{"compound": "Hf3TiSe6Te2", "space_group": "P2/m", "system": "I substituting for Se (next to 3 Hf), 1 in 24", "method": "rVV10", "substitution energy [eV]": 0.1}
{"compound": "Y2Hf2Ir3", "space_group": "R-3m", "system": "(10-11) surface, 7.8 Å film", "method": "PBEsol", "work function [eV]": 3.3}
{"compound": "Ca3Au4Ge2", "space_group": "C2/m", "system": "neutral Ge-site vacancy, 36-atom cell", "method": "PBEsol", "density of states within about 0.4 eV of the Fermi level [states/eV per atom]": 0.442}
{"compound": "Mn2AlO6", "space_group": "P-31m", "system": "(10-10) surface plane, 8.1 Å film", "method": "HSE06", "largest spin moment on one atom [μB]": 2.639}
{"compound": "Zr2Co3Al", "space_group": "P63/mmc", "system": "(10-10) surface plane, 8.7 Å film", "method": "PBEsol", "density of states within about 0.2 eV of the Fermi level [states/eV per atom]": 1.099}
{"compound": "CoNi3Cu2Al6", "space_group": "Amm2", "system": "Ga substituting for Al (next to 6 Al, 2 Cu and 6 Ni), 1 in 12", "method": "r²SCAN", "lattice constant a [Å]": 2.859, "lattice constant b [Å]": 5.854, "lattice constant c [Å]": 17.24, "mean distance from the doped site to its 14 nearest neighbours [Å]": 2.671, "change in volume per atom [%]": 0.094}
{"compound": "stannite Cu2HgGeS4", "space_group": "I-42m", "system": "Sn substituting for Hg, 1 in 4", "method": "r²SCAN", "calculated gap between filled and empty levels [eV]": 0.000}
{"compound": "W5As4", "space_group": "I4/m", "system": "(110) surface plane, 20.3 Å film", "method": "r²SCAN", "mean distance to the nearest neighbour [Å]": 2.527, "distance between the film's outermost nuclei [Å]": 18.47, "shortest distance between two atoms [Å]": 2.467}
{"compound": "InAl3P2As2", "space_group": "R3m", "system": "(11-20) surface plane, 4.0 Å film", "method": "HSE12+SOC", "calculated smallest direct gap [eV]": 3.097}
{"compound": "Mn2Co4AlSi", "space_group": "C2/m", "method": "HSE06", "density of states within about 0.4 eV of the Fermi level [states/eV per atom]": 0.549, "spin polarisation near the Fermi level [%]": -36.30, "largest spin moment on one atom [μB]": 3.531}
{"compound": "YIrBi", "space_group": "P-62m", "system": "(10-10) surface plane, 13.1 Å film", "method": "vdW-DF-cx", "work function [eV]": 2.8}
{"compound": "In2GaP2Sb", "space_group": "Imm2", "system": "(010) surface plane, 12.5 Å film", "method": "vdW-DF-C09", "ionization energy [eV]": 4.5}